DFT results

Compound & Symmetry & Theory & G [GPa] & Young's modulus E [GPa] \\
\hline
monoclinic Si2TeSe & Pm & PBEsol & 32 & 78 \\
tetragonal In3AlSb4 & I-42m & r2SCAN+rVV10 & 25 & 63 \\
orthorhombic ZnZr6N4 & Cmcm & r2SCAN & 110 & 277 \\
orthorhombic CsSmMnSe3 & Cmcm & r2SCAN & 15 & 37 \\
tetragonal Mg3Pt12Sb & P4/mmm & r2SCAN & 75 & 200 \\
SnTa2Se4 & Imm2 & r2SCAN & 28 & 70 \\
orthorhombic Sc2AsSe & Imma & r2SCAN & 60 & 146 \\
Ga2S3 & R-3c & r2SCAN & 33 & 88 \\
tetragonal Ba4Hf3TiO12 & P4/mmm & r2SCAN & 111 & 275 \\
tetragonal ErNiRh2B & P4/mmm & r2SCAN & 87 & 226 \\
SiSe & Cmc21 & r2SCAN+D4 & 20 & 48 \\
orthorhombic CuAlSnS4 & Imma & r2SCAN+rVV10 & 45 & 116 \\
Hg3Tl3S & P21/m & r2SCAN & 6 & 17 \\
orthorhombic La2ThSe5 & Pnma & r2SCAN & 32 & 83 \\
rhombohedral ScGa2S4 & R-3m & r2SCAN+rVV10 & 19 & 48 \\
PbTi2O5 & Pmmn & r2SCAN & 37 & 90 \\